DFT results

[SevenNet-l3i5 (machine-learned potential)] NbV3O8 (niobium vanadium oxide) (Pm) (remark: doubtful: the cell and its end members may not have kept one structure): energy of mixing from VO2 and NbO2 in the Pnma structure = -77.27 meV/atom
[PBEsol] NbVO4 (niobium vanadium oxide) (Pmc21) (remark: doubtful: the cell and its end members may not have kept one structure): energy of mixing from VO2 and NbO2 in the Pnma structure = -40.44 meV/atom